Calculated properties

HSE06-D3(BJ)//r2SCAN+rVV10 predicts that the reaction SiH2(g) + Cl* → SiH2Cl* (insertion in a surface bond) at a surface Si atom that is rebonded to a step on chlorine-passivated silicon (001) 2×1 surface having SB steps with rebonded edge atoms (4.73 nm² cell) (remark: not checked against measurements; a higher saddle may lie on the way; other bonds change too; the product isn't quite the equation's) has an energy barrier of the reverse step of 0.55 eV.